First-principles data

[HSE06, on the structure from r2SCAN+U] NbNiLaBaO6 (P2_1/m, no. 11): electronic contribution to the dielectric constant = 4.68
[r²SCAN] Ga2HgSiAs4 (I-4, no. 82): bulk modulus K = 70 GPa